DFT results

* Cd2SnGeO6 (R3): GGA-PBE length of lattice vector a 5.388 Å, c-axis length 15.19 Å, density 6.681 g/cm^3, average nearest-neighbour interatomic distance 2.021 Å